Simulation summary

- amorphous SiO2 with 4.1 F per nm², etch step (*O)3SiF + Cl2(g) → (*O)2SiClF + *OCl (Cl2 breaking the Si-O back bond), at a site where one Si atom starts bonded to F at 1.56, O at 1.61, O at 1.62, O at 1.63 Å, 1.45 nm² cell: RPBE//r²SCAN+rVV10 (remark: r2SCAN+rVV10 missed its lab check on barriers; a lower path may exist; a spin crossing wasn't calculated; one patch of a glass that a learned potential made; one site of one small amorphous model; the surface is metastable, as it has a lower form) energy barrier from the adsorbed state 3.10 eV, saddle-point energy relative to the separated reactants 3.48 eV, barrier height for the reverse reaction 3.12 eV, overall barrier (largest rise from any state to a later one) 3.48 eV
- H-terminated Ge(100)-(2×1), one H per dimer atom, etch step (*Ge)2(*GeH)GeF + F(g) → (*Ge)(*GeH)GeF2 + *Ge• (F• breaking the Ge-Ge back bond), 1.28 nm² cell: r²SCAN+rVV10 (remark: this method missed its lab check on barriers; a barrierless path may exist; a lower path may exist; its electronic state is in doubt; semilocal DFT tends to lower or remove radicals' barriers; the etchant has already bound at the start; the saddle may be that of another motion) activation energy from the initial state 0.07 eV, saddle-point energy relative to the separated reactants -2.89 eV